| Crystal | Symmetry | Case | Functional | Result |
|---|---|---|---|---|
| orthorhombic V5B6 | No. 51 | - | DFT (r2SCAN) | work of adhesion to the (001) face of MgO calculated with the r²SCAN meta-GGA 2.46 J/m2; r2SCAN wetting ratio Wa/Wc on MgO(001) substrates 0.32 |
| Hf9ZnSn2 | P4/mmm | partner: MgO(001) | DFT (r2SCAN) | work of adhesion to the (001) face of MgO calculated with the r²SCAN meta-GGA 1.91 J/m2 |